Task: estimate the transition-state theory on r²SCAN+rVV10 result for tricarbonyl(trimethylenemethane)ruthenium adsorbed on a full inhibitor layer of butanal (bound by butanal → C4H7O* + ½ H2; 3.8 per nm²) on Ru (0001), bare (lateral cell area 1.57 nm², under 10 Pa of gas) (remark: not checked against measurements; with estimated vibrations).
Answer: log10 of the equilibrium fractional coverage by the intact molecule, ignoring reactions (250 °C) -8.6